Crystal	Space group	Case	Theory	Remark	Heat of formation [eV/atom]
FeCoPd₄Pt₁₀	#12	-	DFT (PBEsol)	-	0.00
Mn₅FeCo₆	#65	-	MACE-MPA-0 (machine-learned potential)	-	-0.04
Ta2FeSi2	P4/mbm	-	TM	-	-0.59
CO	Fm-3m	-	optPBE-vdW	-	2.10
C₆H₄F₄Br₂P₂	#2	-	r²SCAN+D3(BJ)-ATM	-	-0.46
Fr₂KI₃	#164	33% unlike-species pairs, P3m1 ordering	PET-MAD-S 1.6+D3(BJ) (machine-learned potential)	-	-1.87
AgCu2PSe4	I-42m	-	PET-MAD-S 1.6+D3(BJ) (machine-learned potential)	-	-0.18
CeP₅	#11	-	DFT (PBEsol)	-	-0.56
Mg₂LuTaO₆	#146	-	MACE-MPA-0 (machine-learned potential)	-	-3.20
W₂MoS₆	#187	-	DFT (r2SCAN)	doubtful: it includes the strain energy of another functional's geometry	-0.95
Li₄SnS₄	#121	-	DFT (PBEsol)	-	-0.97
Y₄SnWS₂	#10	-	DFT (PBEsol)	doubtful: it relaxed to a cell whose proportions differ from the given one's by over 8%	-0.89
La₂S₂Te	#139	-	DFT (PBEsol)	-	-1.83
sulvanite-type Cu3TaS4	P-43m	-	revTPSS	-	-0.52
CuAl2-type Ta2Ni	I4/mcm	-	hybrid DFT (HSE06)	doubtful: it includes the strain energy of another functional's geometry	-0.21
Ag₂Al	#63	-	hybrid DFT (HSE06)	-	-0.07